Computed values

With HSE06, we obtain for YAgGe (space group P63mc) a calculated bandgap energy of 0.0 eV.

With r2SCAN, we obtain for TiPd$_{3}$Si$_{8}$ (space group Pm-3m, cubic) (at the lattice parameters of NiPd$_{3}$Si$_{8}$) (remark: without LO-TO splitting) a top zone-centre optical mode of 435 1/cm.

With PBEsol, we obtain for SrGa$_{4}$O$_{7}$ (space group C2/c, monoclinic) (uniaxially strained by +1.6% along [001], zero transverse strain) a strain energy of 1.954 meV atom⁻¹ and a stress along the uniaxial loading direction (positive for tension) of 2.744 GPa.

With SevenNet-l3i5 (machine-learned potential), we obtain for B$_{2}$NP (space group R3m, rhombohedral) ((0001) biaxial strain, ε = +1.5%) a wavenumber of the lowest-lying optical phonon at the Brillouin zone centre (negative if imaginary) of 177.7 1/cm.

Calculations on Cd$_{3}$Zn$_{2}$Se$_{3}$STe (space group Cm, monoclinic) (+2% strain applied along the [010] axis) with HSE12s yield a V/N of 27 Å³ per atom.

Calculations on IrSnSe4 (space group C2/m) (-0.8% biaxial strain in the (100) plane) with r2SCAN+D3(BJ) yield a largest Sn–ligand distance in the first coordination shell of 2.712 angstrom and an ε$_{zz}$ (z normal to the (100) plane) of 0.606 %.

Calculations on Sr$_{2}$Zn$_{2}$In$_{2}$Cd$_{3}$Ga (space group C2, monoclinic) with r2SCAN+rVV10 yield a V/N of 24 Å³ per atom.

With r2SCAN, we obtain for pyrite-type GeN$_{2}$ ((001) biaxial strain, ε = +1%) (remark: without LO-TO splitting) a top zone-centre optical mode of 970 1/cm.